First-principles data

DFT (r2SCAN) predicts that Sr4Fe6O13 (#42) has a largest local spin magnetic moment μ_spin of 3.970 Bohr magnetons. DFT (PBE) gives La2CoZn8 (#123) a largest local spin magnetic moment μ_spin of 0.820 Bohr magnetons. DFT (PBE) gives KNaNiF4 (#42) (+2% equibiaxial strain in (110)) a largest local spin magnetic moment μ_spin of 1.587 Bohr magnetons, an energy relative to the unstrained structure of 2.089 meV atom⁻¹ and a mean in-plane normal stress in the tension-positive convention of 1.395 GPa. PBE+U predicts that MnCu3Ni2O6 (#164) has a largest local spin magnetic moment μ_spin of 4.120 Bohr magnetons. hybrid DFT (HSE06) gives CrNbO4 (Cmmm) (spins ferromagnetic) a largest local spin magnetic moment μ_spin of 2.467 Bohr magnetons. WC predicts that La3FeAl2O9 (#123) (remark: doubtful) has a largest local spin magnetic moment μ_spin of 2.119 Bohr magnetons. rSCAN gives Li2MnF6 (P-3m1) (+2% biaxial strain in the (0001) plane) a largest local spin magnetic moment μ_spin of 2.809 Bohr magnetons. hybrid DFT (HSE06) predicts that Ni3CdGe4O8 (Pm) (remark: not the ground state) has a largest local spin magnetic moment μ_spin of 1.691 Bohr magnetons.